Computed values

trigonal Ag₃O in P3̄1m, neutral missing O atom, calculated in a cell of 24 atoms by LDA -> density of states within about 0.4 eV of the Fermi level 0.161 states/eV per atom
tetragonal MnNi₁₄As in P4/mmm by SOGGA11 -> density of states within about 0.4 eV of the Fermi level 1.532 states/eV per atom, spin polarisation near the Fermi level -28.46 %, largest spin moment on one atom 2.989 μB
orthorhombic Sr₂Cu in Pnma, Sr-site La (site 1 of 2), 1/16 substitution by HISS -> density of states within about 0.4 eV of the Fermi level 0.726 states/eV per atom
orthorhombic Mg₄La₂RhAg in Amm2 by r²SCAN -> density of states within about 0.4 eV of the Fermi level 0.571 states/eV per atom
trigonal ordered Ta₀.₂₅Nb₁.₇₅N in P3m1 by r2SCAN+SOC -> density of states within about 0.4 eV of the Fermi level 0.421 states/eV per atom
orthorhombic Ir₅In₃ in Cmmm, In-site Zn (next to 2 In and 10 Ir), x_Zn = 16.7% by LDA -> density of states within about 0.4 eV of the Fermi level 0.965 states/eV per atom
orthorhombic TaNb₂N₃ in Imm2 by optB88-vdW -> density of states within about 0.4 eV of the Fermi level 0.134 states/eV per atom
CdSnS2 in P4/mmm, neutral Sn vacancy, 32-atom cell by HSE06+D3(BJ) -> density of states within about 0.4 eV of the Fermi level 0.168 states/eV per atom
monoclinic Au₅Ag₅Sn₂ in C2/m by AM05 -> density of states within about 0.4 eV of the Fermi level 0.281 states/eV per atom
orthorhombic CoPt₆In in Pmmm by r²SCAN -> density of states within about 0.4 eV of the Fermi level 0.750 states/eV per atom, largest spin moment on one atom 2.381 μB
orthorhombic Ag₂CuSn in Pmmn by SCAN -> density of states within about 0.4 eV of the Fermi level 0.266 states/eV per atom
hexagonal MgCdCu₃Si in P6₃mc by HSE06 (remark: doubtful) -> density of states within about 0.4 eV of the Fermi level 0.177 states/eV per atom